## H diffusion along the Σ5 (001) twist grain boundary in bcc Mo
DFT-r2SCAN results
remark: this method missed its lab check
interstitial H migration energy along [310]: 0.37 eV
interstitial H migration energy along [-130]: 0.37 eV